N3Y2Zr (P-3m1), (10-10)-oriented surface, 11.6 Å film by PET-OMat-S (machine-learned potential) -> surface energy per unit area 1.94 J/m²
V4CuTe8 (F-43m), (001) surface, 5.4 Å film by r²SCAN -> surface energy per unit area 0.35 J/m²
Au2InLa (P63/mmc), (10-10)-oriented surface, 12.5 Å film by HSE (remark: doubtful: it includes the strain energy of another functional's geometry) -> surface energy per unit area 1.08 J/m²
P2W (C2/m), (100)-oriented surface, 11.1 Å film by r2SCAN+SOC (remark: doubtful: it includes the strain energy of another functional's geometry) -> surface energy per unit area 1.62 J/m²
Se2TeY2 (Immm), (010)-oriented surface, 8.4 Å film by r2SCAN+SOC -> surface energy per unit area 0.41 J/m²
Ga3In2P2Sb3 (Cm), (010)-oriented surface, 8.5 Å film by vdW-DF3-opt1 (remark: doubtful: it includes the strain energy of another functional's geometry) -> surface energy per unit area 0.58 J/m²
Ga2Pd2ScY (P-3m1), (11-20)-oriented surface, 6.6 Å film by vdW-DF3-opt1 (remark: doubtful: it includes the strain energy of another functional's geometry) -> surface energy per unit area 1.69 J/m²
CuF3Tl (I4/mcm), (100)-oriented surface, 11.9 Å film by r²SCAN -> surface energy per unit area 0.34 J/m²
Sc2Pd2Ag (P4/mbm), (100) surface, 3.7 Å film by GGA-PBEsol -> surface energy per unit area 1.58 J/m²
CGe3Si2 (P3m1), (11-20)-oriented surface, 5.5 Å film by GAM (remark: doubtful: it includes the strain energy of another functional's geometry) -> surface energy per unit area 0.07 J/m²
MgSc4AgZn2 (R-3m), (11-20) surface, 9.6 Å film by HSEsol (remark: doubtful: it includes the strain energy of another functional's geometry) -> surface energy per unit area 1.42 J/m²
Cu3Nb2O8 (P-1), (010) surface, 9.6 Å film by r²SCAN (remark: not the ground state) -> surface energy per unit area 2.37 J/m²
AgCoZr4 (P4/mmm), (110)-oriented surface, 9.0 Å film by r²SCAN (remark: doubtful: it includes the strain energy of another functional's geometry) -> surface energy per unit area 1.82 J/m²
FeV11 (Immm), (001)-oriented surface, 6.2 Å film by HSE (remark: doubtful: it includes the strain energy of another functional's geometry) -> surface energy per unit area 2.94 J/m²
Mg2YAg (F-43m), (110) surface, 5.0 Å film by HSE (remark: doubtful: it includes the strain energy of another functional's geometry) -> surface energy per unit area 0.90 J/m²
CoTi5 (P63/mmc), (10-10)-oriented surface, 4.7 Å film by SevenNet-l3i5 (machine-learned potential) -> surface energy per unit area 1.16 J/m²